Simulation summary

Within PET-OMat-S (machine-learned potential), HfZrNbN3 (P3m1, trigonal) (+1.6% biaxial strain in the (0001) plane) is found to have an energy difference ΔE with respect to the unstrained lattice of 6.559 meV atom⁻¹ and an average in-plane stress (σ_xx + σ_yy)/2 (tensile > 0) of 5.737 GPa. rock-salt magnesia (+3% biaxial strain in the (111) plane, other dimensions held) was studied in GGA-PBE, where its energy difference ΔE with respect to the unstrained lattice equals 20.23 meV atom⁻¹ and its average in-plane stress (σ_xx + σ_yy)/2 (tensile > 0) equals 10.28 GPa. Within GGA-PBE, rhodium sesquioxide (Rh2O3) (R-3c, rhombohedral) (+3% biaxial strain in the (0001) plane) is found to have an energy difference ΔE with respect to the unstrained lattice of 18.22 meV atom⁻¹ and an average in-plane stress (σ_xx + σ_yy)/2 (tensile > 0) of 8.904 GPa. Within MACE-MPA-0 (machine-learned potential), Sr2HfTiO6 (I4/m, tetragonal) (-1% uniaxial strain along [110]) is found to have an energy difference ΔE with respect to the unstrained lattice of 1.011 meV atom⁻¹ and an applied uniaxial stress (σ > 0 for tension) of -2.496 GPa. Within GGA-PBE, CaCdF4 (R-3m, rhombohedral) (+2.25% biaxial strain in the (10-10) plane, other dimensions held) is found to have an energy difference ΔE with respect to the unstrained lattice of 6.666 meV atom⁻¹ and an average in-plane stress (σ_xx + σ_yy)/2 (tensile > 0) of 3.843 GPa. Within PET-OMAD-S+D3(BJ) (machine-learned potential), Al4P3As (R3m, rhombohedral) (-0.5% uniaxial strain along [11-20]) is found to have an energy difference ΔE with respect to the unstrained lattice of 0.197 meV atom⁻¹ and an applied uniaxial stress (σ > 0 for tension) of -0.589 GPa. Within MEAM (force field), PdCo5 (P-6m2, hexagonal) (-2.4% biaxial strain in the (11-20) plane) is found to have an energy difference ΔE with respect to the unstrained lattice of 15.59 meV atom⁻¹ and an average in-plane stress (σ_xx + σ_yy)/2 (tensile > 0) of -8.834 GPa. tungsten disulphide (WS2) (P6_3/mmc, hexagonal) (+1.5% uniaxial strain along [1-100]) was studied in GFN1-xTB (tight binding), where its energy difference ΔE with respect to the unstrained lattice equals 2.248 meV atom⁻¹ and its applied uniaxial stress (σ > 0 for tension) equals 2.775 GPa. Co3Ir (Pmm2, orthorhombic) (+2% biaxial strain in the (001) plane) was studied in SevenNet-0 (machine-learned potential), where its energy difference ΔE with respect to the unstrained lattice equals 6.423 meV atom⁻¹ and its average in-plane stress (σ_xx + σ_yy)/2 (tensile > 0) equals 4.306 GPa. GaAl3N4 (P3m1, trigonal) (+1.6% uniaxial strain along [0001]) was studied in r²SCAN, where its energy difference ΔE with respect to the unstrained lattice equals 2.997 meV atom⁻¹ and its applied uniaxial stress (σ > 0 for tension) equals 5.787 GPa. Within MACE-MPA-0 (machine-learned potential), L12 Fe3Ga (Pm-3m) (+1.5% biaxial strain in the (001) plane) is found to have an energy difference ΔE with respect to the unstrained lattice of 1.037 meV atom⁻¹ and an average in-plane stress (σ_xx + σ_yy)/2 (tensile > 0) of 0.786 GPa. In5GaAs6 (Pm, monoclinic) (-0.75% biaxial strain in the (010) plane) was studied in GGA-PBE, where its energy difference ΔE with respect to the unstrained lattice equals 0.981 meV atom⁻¹ and its average in-plane stress (σ_xx + σ_yy)/2 (tensile > 0) equals -0.660 GPa.